DFT results

outward migration of carbon at the Rh(211) stepped surface, 1.4 C atoms/nm², from its most stable site 2.15 to 4.3 Å deep to that up to 2.15 Å deep / RPBE + harmonic transition-state theory on rescaled rev-vdW-DF2 geometries and vibrations (remark: the same calculation in rev-vdW-DF2 missed its lab check) / log₁₀ k (T = 200 °C, k in s⁻¹) -2.9 / log₁₀ k (T = 300 °C, k in s⁻¹) -0.2 / log₁₀ k (T = 400 °C, k in s⁻¹) 1.8
SiO2 (amorphous, low density), reaction Si-O + HCl → Si-Cl + H-O of one molecule with one Si-O bond, at one 1.62 Å bond picked as typical, with the attacked Si bonded to 4 O, and the leaving O to 2 Si at an angle of 123° to the bond / transition-state theory on r²SCAN+rVV10 (remark: not checked against measurements; the glass is a bond-switching model; may be several orders of magnitude too high; rough, as the saddle's unstable mode wasn't resolved; no tunnelling or back reaction) / log10(k/s⁻¹) at 25 °C, with the molecule already next to the bond -26.6 / log10(r/s⁻¹) for the per-bond rate r at 25 °C and an equilibrium gas pressure of 1 bar -27.8